First-principles data

Crystal & Symmetry & System & Functional & Result \\
\hline
BiSb₃Te₆ & R3m & -2.4% strain applied along the [11̄00] axis & PBE+D3(BJ) & length of lattice vector a 4.231 angstrom; unit cell dimension c 60.47 angstrom; crystallographic density Dx 7.011 g/cm³; mean nearest-neighbor separation 3.031 angstrom; shortest Sb nearest-neighbour distance 2.989 angstrom; maximum distance from Sb to its first-shell neighbors 3.151 angstrom \\
Fe₅CoNi₄ & P2/m & +1% (001) biaxial strain & PBEsol & length of lattice vector a 4.357 angstrom; b 2.485 angstrom; unit cell dimension c 10.18 angstrom; crystallographic density Dx 8.728 g/cm³; mean nearest-neighbor separation 2.468 angstrom; shortest Ni nearest-neighbour distance 2.468 angstrom \\
TiTaO₄ & I4̄m2 & at p = 12 GPa & PBEsol & length of lattice vector a 3.904 angstrom; unit cell dimension c 8.582 angstrom; crystallographic density Dx 7.433 g/cm³; mean nearest-neighbor separation 1.956 angstrom \\
ordered Mg₀.₅Zn₀.₅O & R3̄m & - & LDA & length of lattice vector a 2.974 angstrom; unit cell dimension c 14.45 angstrom; crystallographic density Dx 5.480 g/cm³; mean nearest-neighbor separation 2.088 angstrom; shortest Zn nearest-neighbour distance 2.116 angstrom; maximum distance from Zn to its first-shell neighbors 2.116 angstrom \\